formula  space group  system  method  off-centre shift of magnesium relative to the lattice site [Å]
3C-SiC  -  Mg_C defect, q = +4, Mg displaced from the lattice site on relaxation, similar to a vacancy–interstitial complex  DFT (r2SCAN)  1.34
rutile SnO2  P4_2/mnm  Mg_Sn defect, charge state -2  DFT (r2SCAN)  0.00